- monoclinic Ca₃Cs₂I₈ in C2/m, no. 12: r2SCAN+rVV10 density 3.64 g/cc, decomposition energy ΔEd (compound minus competing phases) 48 meV atom⁻¹, atomisation energy per atom 3.32 eV per atom
- hexagonal Al₂Hf₆Ni in P-62m, no. 189: r2SCAN density 11.22 g/cc, decomposition energy ΔEd (compound minus competing phases) -25 meV atom⁻¹, atomisation energy per atom 5.92 eV per atom, total density of states (TDOS) at EF 0.80 per eV per atom
- ThAsTe in P4/nmm: r2SCAN+rVV10 density 8.80 g/cc, decomposition energy ΔEd (compound minus competing phases) 12 meV atom⁻¹, atomisation energy per atom 5.34 eV per atom, total density of states (TDOS) at EF 0.21 per eV per atom
- hexagonal BaCF₂O₃Zn in P6₃/m, no. 176: r2SCAN density 4.99 g/cc, decomposition energy ΔEd (compound minus competing phases) -21 meV atom⁻¹, atomisation energy per atom 5.25 eV per atom